Simulation summary

crystal	space group	theory	ΔE_f [eV per atom]
ordered Ta0.75Nb0.25Ir	I4/mmm, No. 139	PBE	-0.6